Calculated properties

TiSeS (P-3m1, trigonal) was studied in r2SCAN+rVV10, where its ρ_calc equals 4.25 g/cm³, its energy above the convex hull of competing phases equals -3 meV atom⁻¹ and its cohesive energy per atom equals 4.98 eV/atom.